DFT results

Task: estimate the r²SCAN result for orthorhombic Zr2CaSrO6 (Imm2).
Answer: heat of formation -3.58 eV per atom

Q: What does TM give for tetragonal Ag3Ni2Rh (P4/mmm)?
A: The heat of formation is 0.31 eV per atom.

Q: What does r²SCAN+D3(BJ) give for monoclinic HgCd5S4Se2 (C2)?
A: The heat of formation is -0.66 eV per atom.

Task: estimate the r²SCAN+SOC result for orthorhombic PbAg2SrGe (Imm2) (remark: doubtful: it includes the strain energy of another functional's geometry).
Answer: heat of formation -0.27 eV per atom

Q: What does LDA give for trigonal GaYSe3 (P3m1)?
A: The heat of formation is -1.17 eV per atom.

Q: What does r²SCAN+rVV10 give for orthorhombic ZnSrBa2S4 (Cmmm) (remark: doubtful: it includes the strain energy of another functional's geometry)?
A: The heat of formation is -1.82 eV per atom.

Task: estimate the r²SCAN+D4 result for CdZn3S4 (P-4m2).
Answer: heat of formation -0.98 eV per atom

Q: What does MS2 give for cubic RhNb3 (Fm-3m)?
A: The heat of formation is -0.24 eV per atom.

Task: estimate the PBEsol result for rhombohedral RhAg2RbF6 (R-3).
Answer: heat of formation -1.53 eV per atom

Q: What does MACE-MPA-0 (machine-learned potential) give for tetragonal PtCoY2B (P4/mmm)?
A: The heat of formation is -0.50 eV per atom.

Task: estimate the MACE-MPA-0 (machine-learned potential) result for tetragonal iron diantimonide (FeSb2) (I4/mcm).
Answer: heat of formation 0.16 eV per atom
As measured, FeSb2 (Pnnm) has a formation enthalpy of -15.1 kJ/mol (298 K).

Q: What does r²SCAN+rVV10 give for orthorhombic Pd4ScHfMg2Sr2 (C222) (remark: doubtful: it includes the strain energy of another functional's geometry)?
A: The heat of formation is -0.54 eV per atom.

Task: estimate the SevenNet-0 (machine-learned potential) result for tetragonal PtRh2Co (I-4m2).
Answer: heat of formation -0.02 eV per atom

Q: What does PBEsol give for orthorhombic NiRuMoW (Pmmm)?
A: The heat of formation is -0.02 eV per atom.

Task: estimate the rVV10 result for Hf2TiN (Immm) (remark: doubtful: it includes the strain energy of another functional's geometry).
Answer: heat of formation -0.93 eV per atom

Q: What does PET-OMat-S+D3(BJ) (machine-learned potential) give for monoclinic GaAl5InP4Sb3 (Cm)?
A: The heat of formation is -0.25 eV per atom.

Task: estimate the PET-OMat-S (machine-learned potential) result for PbHg3TeSe3 (Cm).
Answer: heat of formation -0.21 eV per atom

Q: What does PET-OMat-S (machine-learned potential) give for Zn3Al (P63/mmc)?
A: The heat of formation is 0.03 eV per atom.

Q: What does r²SCAN give for MgZnCdS3 (P1)?
A: The heat of formation is -1.15 eV per atom.

Q: What does HSE06 give for Zn2SnGeBi4 (I-4)?
A: The heat of formation is 0.07 eV per atom.

Q: What does SCAN give for Cu4TiTe4 (I-42m) (remark: doubtful: it includes the strain energy of another functional's geometry)?
A: The heat of formation is -0.33 eV per atom.

Task: estimate the GAM result for monoclinic YLuO3 (P2/m).
Answer: heat of formation -3.04 eV per atom

Q: What does LDA give for tetragonal GaAlSe5 (I-4)?
A: The heat of formation is -0.48 eV per atom.

Q: What does HSE06 give for Ga5N3As2 (R3m)?
A: The heat of formation is -0.14 eV per atom.